Simulation summary

r²SCAN+rVV10 run on amorphous In2O3, one He atom, at one cell's bottleneck, in a ring of 3 In and 3 O atoms, centred 1.82 Å from the nearest atom of the undisturbed glass, closest contact He to O 2.03 Å, at the transition state (remark: a learned potential made the glass) finished: net Bader charge of the helium atom = -0.05 e, greatest distance moved by any atom of the glass = 0.33 Å, glass deformation energy E_def = 0.31 eV
r²SCAN on r²SCAN+rVV10 geometries run on amorphous Zr2Al2O7, reaction Zr-O + H2 → Zr-H + H-O of one molecule with one Zr-O bond, at one 2 Å bond picked for a low product, with the attacked Zr bonded to 6 O, and the leaving O to 3 Zr at angles of 103° and 126° to the bond (remark: the same calculation in r2SCAN+rVV10 missed its lab check on reaction energies; a learned potential made the glass; other bonds change too; the search is unsure in glasses with a metal; the attacked bond doesn't fully break) finished: reaction energy ΔE referenced to the isolated molecule and the bare glass, negative if favorable = 0.66 eV
HSE06 (partly with r²SCAN force constants) + T-matrix run on alpha-alumina (R-3c), Mn_i, charge +3, 2 unpaired electrons (remark: not checked against measurements; the defect's scattering is probably a little low; a charged defect's resonance can depend on the cell's size; leaves out scattering by the defect's spin or reorientation) finished: first (lowest) phonon-scattering resonance frequency, from phase shifts, whether sharp or broad = 6.3 THz
LAK with a full core hole on r²SCAN geometries run on amorphous In-Ga-Zn oxide (In:Ga:Zn = 5:1:3), O atom (of a hydroxyl; neighbours In at 2.11 Å (which has 6 O), Zn at 2.13 Å (5 O); H at 1.008 Å; 1.01 Å from the defect) at interstitial H (charge +1; as a hydroxyl; nearest metals In at 2.5 Å, In at 2.6 Å, Zn at 2.6 Å, In at 2.7 Å and Zn at 2.7 Å), 1 eV broadening, energy scale calibrated to ZnO's measured peak (remark: such values missed their lab check; a learned potential made the glass) finished: E_onset (O K-edge, σ = 0.25 Mb) = 533.04 eV, center of gravity of the O K-edge absorption from 528 to 548 eV = 539.40 eV, photon energy of the 1st of 4 absorption maxima at the oxygen K edge = 534.6 eV, O K-edge NEXAFS peak energy (2nd peak out of 4) = 536.1 eV, O K-edge absorption peak energy (3rd of 4 peaks) = 538.6 eV, position of the 4th of 4 absorption peaks at the O K edge = 540.3 eV
TASK on r²SCAN geometries run on diamond (Fd-3m) with 1.56% of the C atoms replaced by As (2.8×10²¹ cm⁻³), periodic array of neutral dopants, at the undoped r2SCAN lattice, no spin-orbit coupling (remark: the same calculation in HSE06 missed its lab check) finished: theoretical change in E_g with doping (host-like valence edge to host-like conduction edge) = -0.207 eV
RPBE run on boron arsenide (F-43m), in tension along [210], other stresses relaxed finished: true tensile stress at 15% strain = 27.7 GPa, true tensile stress at 17.5% strain = 29.7 GPa, true tensile stress at 20% strain = 31.1 GPa, true tensile stress at 22.5% strain = 31.7 GPa, true tensile stress at 25% strain = 31.6 GPa, true tensile stress at 27.5% strain = 30.8 GPa
PBEsol ΔSCF on HSE06 geometries run on a-Al2O3 on (-201)-oriented β-Ga2O3, O atom (bonded to 3 Al at 1.76 to 1.84 Å; 2.4 Å from the defect's centre; 1.0 Å into the amorphous Al2O3 from the interface) at an O vacancy (charge 0; 1.9 Å into the amorphous Al2O3 from the interface) in a stack (remark: atoms' shifts narrowly missed their lab check; one small model of the interface; the glass has partly ordered) finished: O 1s core-level shift relative to the same atom in the defect-free structure = -0.06 eV, initial-state term of ΔE_B(O 1s) relative to the same atom in the defect-free model = 0.28 eV, final-state contribution to the O 1s core-level shift relative to the same atom without the defect = -0.34 eV
r²SCAN run on germanium telluride (R3m), polar rhombohedral structure, in tension along [2-1-13], other stresses relaxed finished: bond distance r_Ge–Te (bond with the largest elongation, ε_tensile = 9.4%) = 3.586 Å, bond distance r_Ge–Te (bond with the largest elongation, ε_tensile = 10%) = 3.604 Å, bond distance r_Ge–Te (bond with the largest elongation, ε_tensile = 11.2%) = 3.636 Å, bond distance r_Ge–Te (bond with the largest elongation, ε_tensile = 12.5%) = 3.676 Å, bond distance r_Ge–Te (bond with the largest elongation, ε_tensile = 15%) = 3.753 Å
r²SCAN+rVV10 run on orthorhombic Sb2Se3 (Pnma), Mg on Sb's site, on the 4c site with 6 Se neighbours at a mean 2.95 Å finished: Bader charge of the Mg atom in charge state +1 = 1.66 e, Bader charge of the Mg atom in charge state -1 = 1.66 e
ωB97M-V//ωB97X-D3(BJ) run on gas-phase dissociative electron attachment e⁻ + W(CO)5(SMe2) → W(CO)5⁻ + Me2S (remark: not checked against measurements) finished: E_th (thermochemical, 0 K) = -0.49 eV
RPBE//r²SCAN+rVV10 run on hydroxylated α-cristobalite SiO2(101) (single silanols, 4.9 OH/nm²), reaction O-Al(NMe2)2* + H2O → O-Al(NMe2)(OH)* + HNMe2 (co-reactant's ligand exchange; following O-H* + Al(NMe2)3 → O-Al(NMe2)2* + HNMe2; the grafted Al is bonded to one O and one OH of the surface), 1.63 nm² cell (remark: not checked against measurements) finished: energy of reaction ΔE_r at the most favourable site studied (reactants and products both separated) = -0.85 eV, reaction energy from isolated reactants to adsorbed products (before desorption) = -1.61 eV
GGA-PBEsol run on rock-salt CaO with 4 Be for Ca in 16 formula units, one quasi-random cell, stress-free, space group P1, pseudocubic axes a ≤ b ≤ c (remark: the same calculation in PBEsol on the r2SCAN+rVV10 structure missed its lab check) finished: ε_∞,aa = 3.51, high-frequency dielectric constant along b = 3.54, optical-frequency dielectric constant for E ∥ c = 3.50
r²SCAN run on monoclinic ZrO2 (P21/c), Si on Zr's site next to interstitial O, charge -2, at a 3-fold site of O, C1 symmetry, local vibrational mode: the 2nd highest of 3 (remark: its lab check passed, but had no case like this) finished: Δω_harm (²⁸Si→³⁰Si at defect Si) = -8.6 cm^-1
optB86b-vdW on r²SCAN geometries run on rhodium aluminide (Pm-3m), Bi diffusion via vacancies, on Rh's site, paired with a vacancy of Rh (remark: not checked against measurements; may not be converged with the cell's size) finished: solute–vacancy binding energy (positive = attractive) = 0.38 eV
RPBE//rev-vdW-DF2 run on SiCl2SiCl3 adsorbed on the Si/Ti-terminated Ti5Si3(0001) surface (remark: the same calculation in rev-vdW-DF2 missed its lab check; the program warned about an electronic state; some starts fell apart, so it may be short-lived) finished: ΔE_form with HCl, SiH4 and H2 gases as the energy reference = -4.75 eV
HSE06 on r²SCAN geometries run on amorphous indium-gallium oxide (1:1 In:Ga), Ga atom (bonded to 5 O at 1.90 to 2.09 Å), defect-free, quenched sample 6 (remark: such values missed their lab check; a learned potential made the glass) finished: ⁷¹Ga quadrupolar coupling constant C_Q = 15.8 MHz
optB88-vdW//rev-vdW-DF2 run on the reaction SiH2I2* → SiHI2* + H* on Si-terminated MnP-type RhSi(011) (axes b < a < c) precovered with 4.4 PF3 per nm², 1.58 nm² cell (remark: not checked against measurements) finished: ΔE_r (each adsorbed species calculated separately) = -0.08 eV
r²SCAN-D4//ωB97X-D3(BJ) run on gas-phase Ni(CH3)Cl···Al(CH3)3 adduct formed prior to ligand exchange to Ni(CH3)2 and Al(CH3)2Cl, triplet (remark: not checked against measurements) finished: ΔH(298 K) relative to separated reactants = -142.0 kJ/mol
r²SCAN+rVV10 run on (0001) surface of β-Si3N4 terminated by NH2 (6.0 nm⁻²) and NH (6.0 nm⁻²), etch step (*N)2(*NH)SiBr + HCl(g) → (*N)2(*NH)SiCl + HBr(g) (HCl replacing Br), 1.50 nm² cell finished: d(Si–Cl) of the new bond in the product = 2.10 Å
r²SCAN run on zinc-blende ZnSe (F-43m), H_i, charge -1 (remark: such values missed their lab check, which had only other elements) finished: initial-state Zn 2p core-level binding-energy shift relative to the perfect crystal, averaged over 2 atoms 1.8 Å from the defect center = -0.74 eV, initial-state Zn 2p core-level binding-energy shift relative to the perfect crystal, averaged over 2 atoms 2.5 Å from the defect center = -0.46 eV, initial-state Se 3d core-level binding-energy shift relative to the perfect crystal (single atom 2.9 Å from the defect center, lower value of the 2 inequivalent sites at that distance) = -0.67 eV, Se 3d BE(defective) − BE(pristine), initial state only, 4-atom mean for the higher-valued of 2 kinds of site at 2.9 Å from the defect centre = -0.44 eV, initial-state Se 3d core-level shift ΔE_B with respect to the perfect crystal for the atom at 3.0 Å from the defect centre = -0.32 eV, initial-state Se 3d core-level shift ΔE_B with respect to the perfect crystal for the atom at 4.6 Å from the defect centre = -0.62 eV
rev-vdW-DF2 run on decomposition of adsorbed CC(O)O to adsorbed CO2 and adsorbed atomic carbon on the Ir(100) surface (remark: this method missed its lab check) finished: reaction barrier measured from the adsorbed reactant = 0.61 eV
RPBE//rev-vdW-DF2 run on reaction MoF6(g) + 3/2 N2H4(g) → MoN(s) + N2(g) + 6 HF(g) (remark: this method missed its lab check, putting depositions too far uphill) finished: reaction energy without zero-point or thermal corrections = 0.09 eV, thermodynamic driving force as ΔG of reaction at 200 °C, each gas at 1 bar = -3.19 eV, thermodynamic driving force as ΔG of reaction at 300 °C, each gas at 1 bar = -3.80 eV, thermodynamic driving force as ΔG of reaction at 400 °C, each gas at 1 bar = -4.41 eV
HISS run on a Ga dangling bond (backed by three N) with Ge in place of the Ga near the interface of SiO2 on the polar faces of Al0.25Ga0.75N, 0.5 Å into the Al0.25Ga0.75N from interface 1, the metal face, (0001), of Al0.25Ga0.75N against SiO2 (remark: one site in one model; a metastable level in HSE06; includes a wider rearrangement of the stack; the carrier is trapped on other atoms nearby; the same calculation in HSE06 missed its lab check) finished: thermodynamic charge-state transition energy (0/-1) from the valence band top of Al0.25Ga0.75N = 4.40 eV
binary-encounter-Bethe (BEB) theory on G0W0 levels//ωB97X-D3(BJ) run on gaseous SH, name: sulfanyl radical (remark: not checked against measurements) finished: σ_ion (total, electron impact, 100 eV) = 3.95 Å², σ_ion (total, electron impact, 200 eV) = 2.93 Å², σ_ion (total, electron impact, 500 eV) = 1.63 Å², σ_ion (total, electron impact, 1000 eV) = 0.965 Å²
r²SCAN run on amorphous In-Zn oxide (In:Zn = 1:1), O atom (bonded to 3 In and 1 Zn at 2.09 to 2.22 Å), defect-free, quenched sample 6 (remark: such values missed their lab check; a learned potential made the glass) finished: ¹⁷O quadrupole coupling C_Q (eQV_zz/h) = -3.11 MHz, electric field gradient asymmetry parameter = 0.59
HSE run on ordered Mg0.25Zn0.75Se (P-43m), Fe_Mg, an ordered alloy (remark: this method missed its lab check on levels) finished: emission FWHM at 300 K for electron capture in charge state +1 = 0.30 eV
r²SCAN on HSE06 geometries run on monoclinic HfO2 (P21/c), In on Hf's site next to N on O's site, charge -1, spin 1/2, on the O site with 3 Hf at a mean 2.08 Å, about C1 symmetry, nucleus: Hf with 6 O at 2.04 to 2.23 Å and 1 N at 2.10 Å, 2.1 Å from the atom with the most spin (remark: this charge is never the stable one) finished: integrated spin magnetization in the atom's Voronoi volume = -0.002 electrons
r²SCAN run on a-In–Ga–Zn–O with cation ratio In:Ga:Zn = 2:1:3, O atom (bonded to 2 In and 2 Zn; 2.84 Å from the defect) at an O vacancy holding two H (charge +2; as one H on metal and a hydroxyl; the missing O was bonded to 4 In; nearest metals In at 2.2 Å, In at 2.2 Å, In at 2.5 Å, Zn at 3.0 Å and In at 3.1 Å) (remark: not checked against measurements; a learned potential made the glass; includes a lasting rearrangement of the glass; without the cell's charged background, about 0.2 eV higher per unit of positive charge; with the core hole its sign may differ) finished: initial-state O 1s core-level shift (CLS) from the mean O binding energy in the defect-free film = -0.04 eV, initial-state O 1s core-level binding energy shift relative to the same atom in the defect-free structure = 0.24 eV
RPBE//rev-vdW-DF2 run on reaction Ni(CH2CHCH2)(Cp)* → Ni(CH2CHCH)(Cp)* + H* on Ni/Si-terminated NiSi(010) (axes b < a < c) finished: reaction barrier measured from the adsorbed reactant = 0.82 eV, TS energy vs. gas-phase reactant = 0.20 eV
binary-encounter-Bethe (BEB) theory on G0W0 levels//ωB97X-D3(BJ) run on gaseous Ir(Me-amd)(C2H4)2, name: (N,N'-dimethylacetamidinato)bis(ethylene)iridium (remark: not checked against measurements) finished: σ_ion (total, electron impact, 8 eV) = 0.395 Å², σ_ion (total, electron impact, 10 eV) = 2.03 Å², σ_ion (total, electron impact, 12 eV) = 4.22 Å², σ_ion (total, electron impact, 15 eV) = 8.38 Å², σ_ion (total, electron impact, 20 eV) = 16.3 Å², σ_ion (total, electron impact, 30 eV) = 27.3 Å²
r²SCAN on HSE06 geometries run on argutite (germanium dioxide), Mn_Ge, charge -1, spin 2, about D2h symmetry, nucleus: Ge with 6 O at 1.87 to 1.93 Å, 3.41 Å from the atom with the most spin, mean of 4 alike (remark: the isotropic part lacks core polarization) finished: isotropic hyperfine coupling A_iso of the ⁷³Ge nucleus = -1.17 MHz, anisotropic ⁷³Ge hyperfine coupling constant b (A∥ = a + 2b) = -0.09 MHz
rev-vdW-DF2 run on dissociation of RhCl(CO)2* into RhCl(CO)* and CO* on the Rh(211) surface precovered with CO at 7.5 nm⁻², 1.07 nm² cell (remark: this method missed its lab check on clean surfaces' barriers; the saddle has no imaginary mode on a rigid slab; any barrier to entering the layer is left out; the saddle is mainly another motion than the bond's breaking) finished: TS energy vs. gas-phase reactant = -3.42 eV